First-principles data

Crystal, Space group, Method, Remark, Result
tetragonal Pt₂SrB₂C, I4/mmm, PBEsol, -, bulk modulus 185 GPa
BaCaLa2Ir, P4/mmm, LAK, doubtful: it includes the strain energy of another functional's geometry, formation energy -0.4 eV/atom